Within r²SCAN, Ti2HgO (P-3m1) is found to have a shear modulus G of 55 GPa and an elastic modulus of 147 GPa.
Within r²SCAN, Os2ZrSi (Fm-3m) is found to have a shear modulus G of 110 GPa and an elastic modulus of 288 GPa.
Within r2SCAN+rVV10, Pt7AuSb16 (P-1) is found to have a shear modulus G of 63 GPa and an elastic modulus of 159 GPa.
TiAg (P-3m1) was studied in r²SCAN, where its shear modulus G equals 25 GPa and its elastic modulus equals 68 GPa.
Ni2Pt (P4/mmm) was studied in r²SCAN, where its shear modulus G equals 89 GPa and its elastic modulus equals 236 GPa.
Within r2SCAN+rVV10, Sr5Ta6O20 (P-1) is found to have a shear modulus G of 71 GPa and an elastic modulus of 177 GPa.
Na2Cu(SO4)2 (P-1) was studied in r2SCAN+U+rVV10, where its shear modulus G equals 17 GPa and its elastic modulus equals 43 GPa.
Within r²SCAN, Ni2Pt3Si3 (Pbam) is found to have a shear modulus G of 30 GPa and an elastic modulus of 84 GPa.
Within r2SCAN+U, KNiMnSbO6 (P6_322) is found to have a shear modulus G of 32 GPa and an elastic modulus of 82 GPa.
Within r²SCAN, Na3CuGa4Si8O24 (P2) is found to have a shear modulus G of 68 GPa and an elastic modulus of 175 GPa.
InSiO2(AsO4) (C2) was studied in r²SCAN, where its shear modulus G equals 44 GPa and its elastic modulus equals 111 GPa.
Pt2PbSn (P-6m2) was studied in r²SCAN, where its shear modulus G equals 40 GPa and its elastic modulus equals 109 GPa.